| Crystal | Space group | Functional | Result |
|---|---|---|---|
| MgAsS3 | C2/m | r²SCAN+rVV10 | exfoliation energy (E_exf) 15.7 meV/Å^2; energy of exfoliation 52 meV per atom; monolayer ionization energy 6.96 eV; electron affinity of the monolayer 4.40 eV; geometric thickness of one layer (without vdW radii) 3.33 Å |
| iron trichloride | R-3 | r²SCAN+U+rVV10 | exfoliation energy (E_exf) 12.6 meV/Å^2; energy of exfoliation 50 meV per atom; monolayer ionization energy 8.04 eV; electron affinity of the monolayer 5.87 eV |
| manganese diselenide | R-3m | r²SCAN+rVV10 | exfoliation energy (E_exf) 19.7 meV/Å^2; energy of exfoliation 71 meV per atom; exfoliation energy for a more favorable stacking order 21.1 meV/Å^2; work function W of the 2D sheet 5.22 eV |
| Ag2IrCl6 | R-3 | r²SCAN+rVV10 | exfoliation energy (E_exf) 15.9 meV/Å^2; energy of exfoliation 66 meV per atom; density of states D(E_F) of the free-standing layer 0.83 per eV per atom; work function W of the 2D sheet 6.72 eV |